Ga4PAs2Sb (P1, triclinic), ordering with P1 symmetry, 80% of pairs unlike by HSE06+D3(BJ) -> calculated band gap 1.18 eV
C11b PdTi2 by PBE -> density 6.926 g/cm³, mean distance to the nearest neighbour 2.747 Å, lattice constant a 3.121 Å, lattice constant c 9.950 Å, mean distance from the Ti site to its 14 nearest neighbours 2.946 Å; vs lab value: a = 3.09, c = 10.04 Å (C11b)